DFT results

Within rev-vdW-DF2, Cu(P(CH3)3)(acac) adsorbed on Cu(111) (acac: acetylacetonate) is found to have a r<sub>max</sub>(C–P), adsorbate-internal bonds of 1.84 Å.